Cd4Te3Se (P-43m), +3% biaxial strain in the (111) plane by PBE+D3(BJ) → lowest Γ-point phonon frequency excluding acoustic modes (imaginary reported as negative) 36.13 cm-1